Computed values

bare m-HfO₂(001) surface, surface Hf atom (bonded to 6 O, and to Cl of the adsorbate; 1.1 Å below the adsorbate-free surface's top heavy atom) beside reacted AlCl3 (split into AlCl2 (on Hf and O) and Cl (on Hf)), at a coverage of 0.95/nm² / r2SCAN on r2SCAN+rVV10 geometries (remark: the surface is metastable, as it has a lower form; other products may be lower) / Bader atomic charge q(Hf) in the electronic ground state: 2.62 e / Bader charge on core-ionised Hf, counting the hole's positive charge: 2.74 e